Computed values

Task: estimate the PET-OMAD-S (machine-learned potential) result for cubic ScCuZn₂ [#225].
Answer: cell volume per atom 15 A^3/atom

Task: estimate the PBEsol result for Mg3CdO4 [P-43m].
Answer: compression modulus 115 GPa

Task: estimate the SevenNet-0 (machine-learned potential) result for monoclinic LuNbS₄ [#15].
Answer: cell volume per atom 21 A^3/atom

Q: What does PET-OMAD-S (machine-learned potential) give for Y6InBiO2 [Fm-3m]?
A: The minimum optical phonon frequency ω_min at the Γ point (imaginary modes negative) is 83.06 cm-1.

Task: estimate the SCAN+rVV10 result for orthorhombic BaYAgTe₃ [#63] (remark: doubtful: it includes the strain energy of another functional's geometry).
Answer: formation enthalpy -1.4 eV/atom

Task: estimate the HSE06 result for monoclinic ordered Hg₀.₂₅Zn₀.₇₅S₀.₅Se₀.₅ [#6].
Answer: length of lattice vector a 6.576 angstrom, cell parameter along the b axis 4.004 angstrom, lattice constant c 6.974 angstrom, density 5.595 g/cc, mean nearest-neighbor separation 2.403 angstrom and β angle of the conventional unit cell 90.02 °

Task: estimate the PBEsol result for Pt2Mo-type MoNi₂.
Answer: formation enthalpy -0.1 eV/atom

Task: estimate the vdW-DF3-opt2 result for Ta2W3C2N3 [P3m1].
Answer: density of states within about 0.2 eV of the Fermi energy 0.218 states/eV per atom